PBEsol run on Ta3Hf2 (C2/m), (0 0 1)-oriented surface, 14.5 Å slab finished: density of states within about 0.2 eV of the Fermi level = 1.226 states/eV per atom
r2SCAN run on SnRh6Ti3Ge2 (Immm) finished: volume = 14.6 Å³ per atom
SevenNet-0 (machine-learned potential) run on La3CuGeS7 (P63) finished: formation energy = -1.57 eV per atom
HSE06 run on Sn4AuSb5 (Fmmm) finished: density of states within about 0.4 eV of the Fermi level = 0.455 states/eV per atom
PBEsol+DMFT run on WNb2HfN2 (P4mm), neutral Hf vacancy defect (Vac(Hf)), 24-atom simulation cell finished: largest lasting moment of a d shell in the paramagnet = 0.144 μB, largest instantaneous moment of a d shell = 1.735 μB
HSE06 run on YHOS (P21/m) finished: calculated smallest direct gap = 4.237 eV
HSE06 run on WC-type molybdenum monocarbide, Al at the Mo position (Al(Mo)), 1 out of 18 finished: substitution energy = 3.16 eV
SevenNet-l3i5 (machine-learned potential) run on InMo5V6 (Immm) finished: shear modulus (Hill average) = 42.49 GPa, Young's modulus (Hill average) = 120.4 GPa, highest zone-centre vibration of the computed cell = 266.7 cm⁻¹, Poisson's ratio (Hill average) = 0.417, longitudinal speed of sound in a polycrystal = 5.995 km/s, transverse speed of sound in a polycrystal = 2.260 km/s
r2SCAN+D3(BJ)-ATM run on BiAgSrSe3 (P21/m), neutral Se vacancy defect (Vac(Se)) (next to 1 Ag, 2 Bi and 3 Sr), 24-atom supercell, referenced to the pure elements finished: formation energy = 2.19 eV
LDA run on Ti2Ag (I4/mmm), (100) surface, 4.4 Å film (remark: doubtful: it includes the strain energy of another functional's geometry) finished: surface energy = 2.17 J/m²
LDA run on Al8P7As (Amm2), neutral P vacancy (site 2 of 5), 32-atom cell (remark: doubtful) finished: calculated widest gap near the Fermi level = 0.962 eV
PBEsol run on ordered Ga0.4Al0.6As0.8Sb0.2 (Imm2), (0 1 0)-oriented surface, 6.1 Å slab finished: surface energy = 0.76 J/m²
optPBE-vdW run on Al25Te2P27 (R3m), far configuration (remark: doubtful) finished: interaction energy of the pair (negative for attraction) = -0.146 eV
PET-OMat-S (machine-learned potential) run on InCoYLa (Cmc21) finished: shear modulus (Hill average) = 22.80 GPa, Young's modulus (Hill average) = 59.39 GPa, highest zone-centre vibration of the computed cell = 168.0 cm⁻¹, energy of mixing from La2CoIn and Y2CoIn in the Cmcm structure = 7.350 meV/atom, Poisson's ratio (Hill average) = 0.302, longitudinal speed of sound in a polycrystal = 3.519 km/s
r2SCAN+D3(BJ) run on NbB2 (niobium diboride) (P-3m1) finished: density of states within about 0.4 eV of the Fermi level = 0.326 states/eV per atom
LDA run on Al2Ga2B3P7 (Cm), neutral Ga-on-Al antisite (Ga(Al)) (site 1 of 2), 42-atom supercell, referenced to the pure elements (remark: doubtful: it includes the strain energy of another functional's geometry) finished: formation energy = 0.33 eV